Simulation summary

rhombohedral TaB<sub>3</sub> (R-3m) / PET-OMat-S (machine-learned potential) (remark: without LO-TO splitting) / highest-frequency Γ mode without LO–TO splitting: 885 cm^-1
monoclinic Pb<sub>3</sub>Hg<sub>2</sub>S<sub>2</sub>Te<sub>3</sub> (Cm), uniaxial strain ∥ [010]: -0.8% / GGA-PBEsol / average volume per atom: 28.3 Å³/atom
monoclinic RhNiSi<sub>3</sub>Ge (P2<sub>1</sub>/m) / LDA (remark: doubtful: it includes the strain energy of another functional's geometry) / energy relative to the ordered Pm structure: -1.894 meV per atom
tetragonal CoAu<sub>5</sub> (P4/mmm), +1.5% equibiaxial strain in (001), other strain components zero / GGA-PBEsol / half-trace of the in-plane stress tensor (compression negative): 5.214 GPa
cubic LiPd<sub>2</sub>In (Fm-3m) / rMS-RPBEl / average volume per atom: 15.6 Å³/atom
monoclinic ordered PbS<sub>0.2</sub>Se<sub>0.8</sub> (C2/m), (001) in-plane biaxial strain of +2% / PET-MAD-S 1.6 (machine-learned potential) / average volume per atom: 29.6 Å³/atom
cubic carbon disulfide (CS<sub>2</sub>) (Pa-3), at 1.5 GPa / PBEsol+D3(BJ) (remark: doubtful: it includes the strain energy of another functional's geometry) / enthalpy difference with respect to the Pnma structure: 9.97 meV per atom
Mg2Hg2S3Se (R3m) / GGA-PBEsol / heat of formation: -0.77 eV atom⁻¹